Computed values

HSE06@PBE predicts that NbTaLi2O6 in Fm-3m has a calculated band gap E_g of 3.78 eV.